{"compound": "perovskite potassium trifluoromagnesate", "system": "copper dopant on a magnesium site (Cu_Mg), x_Cu = 12.5%", "method": "LDA+U", "net spin magnetization integrated over the cell [Bohr magnetons]": 1, "largest local spin magnetic moment μ_spin [Bohr magnetons]": 0.733}
{"compound": "GeSiW (100)", "space_group": "I4mm, tetragonal", "system": "6.5 Å thick", "method": "DFT-PBE", "remark": "doubtful: it includes the strain energy of another functional's geometry", "γ_surf [J/m^2]": 2.26}
{"compound": "NiPt4Y", "space_group": "Cmmm, orthorhombic", "method": "DFT (LDA)", "electronic density of states near the Fermi level (within about 0.4 eV) [states/eV per atom]": 0.785, "formation energy referenced to the P6/mmm phases of YNi5 and YPt5 [meV atom⁻¹]": -61.49}
{"compound": "SiVW", "space_group": "P-62m, hexagonal", "method": "PET-OMat-S (machine-learned potential)", "ΔHf [eV atom⁻¹]": -0.28}
{"compound": "NbO8TaW2", "space_group": "Cmm2, orthorhombic", "method": "DFT (r2SCAN)", "ρ [g cm⁻³]": 9.227, "mean NN distance [Å]": 1.997, "lattice parameter a [Å]": 6.970, "lattice parameter b [Å]": 6.983, "c lattice constant [Å]": 5.691, "average distance between Nb and its 6 nearest neighbours [Å]": 2.088}
{"compound": "ScTiN2", "space_group": "Pmmn", "method": "DFT-PBE", "lattice parameter a [Å]": 3.081, "lattice parameter b [Å]": 4.380, "c lattice constant [Å]": 6.200}
{"compound": "Mo2Te8TiW", "space_group": "Cm, monoclinic", "system": "bismuth dopant on a tellurium site (Bi_Te) (site 2 of 4), 1 out of 16", "method": "rev-vdW-DF2", "remark": "doubtful: the average over energy may be far from the value at the Fermi level itself, and can even change the other way", "electronic density of states near the Fermi level (within about 0.4 eV) [states/eV per atom]": 0.431}
{"compound": "rock-salt lead monoselenide (110)", "space_group": "Fm-3m, cubic", "system": "13.1 Å thick", "method": "PET-MAD-S 1.6 (machine-learned potential)", "γ_surf [J/m^2]": 0.31}
{"compound": "anatase titanium(IV) oxide", "space_group": "I4_1/amd, tetragonal", "method": "MACE-MPA-0 (machine-learned potential)", "ΔHf [eV atom⁻¹]": -3.21, "lab value": "formation enthalpy = -939.7 kJ/mol (anatase, 298 K)"}
{"compound": "As2Sb2Se3Te3", "space_group": "P-1", "method": "PBE+D3(BJ)", "volume [Å3/atom]": 26.9}
{"compound": "ditantalum pentoxide (010)", "space_group": "Cmmm, orthorhombic", "system": "6.5 Å thick", "method": "PET-MAD-S 1.6 (machine-learned potential)", "γ_surf [J/m^2]": 0.80}
{"compound": "Al2CoPt", "space_group": "P4/mmm, tetragonal", "method": "DFT-PBE", "second-order elastic constant C12 [GPa]": 163.6, "second-order elastic constant C13 [GPa]": 150.1, "second-order elastic constant C33 [GPa]": 254.4, "second-order elastic constant C44 [GPa]": 104.0, "largest local spin magnetic moment μ_spin [Bohr magnetons]": 0.781, "Poisson's ratio (Hill)": 0.334}
{"compound": "AuCuSb2", "space_group": "P-3m1", "system": "(10-10) surface, 7.5 Å film", "method": "DFT-PBEsol", "remark": "doubtful: it includes the strain energy of another functional's geometry", "γ_surf [J/m^2]": 0.49}
{"compound": "SbAsP2", "space_group": "P1", "system": "sheet, 4 layers", "method": "PBE+D3(BJ)", "mean NN distance [Å]": 2.427, "out-of-plane distance between the outermost atoms [Å]": 19.15, "mean interlayer distance [Å]": 5.481}
{"compound": "Al3AsPSb", "space_group": "P3m1, trigonal", "system": "sulfur dopant on a phosphorus site (S_P), 1 out of 4", "method": "PBE0", "remark": "doubtful", "net spin magnetization integrated over the cell [Bohr magnetons]": 0.500, "largest local spin magnetic moment μ_spin [Bohr magnetons]": 0.007}
{"compound": "InGaAl2P4", "space_group": "R3m", "system": "(11-20) surface, 7.9 Å film", "method": "DFT-PBEsol", "computed lowest direct band-gap energy E_dir [eV]": 1.572}